Simulation summary

Ag₂Al in C2/m was studied in DFT (PBEsol), where its volume equals 16.2 Å³ per atom.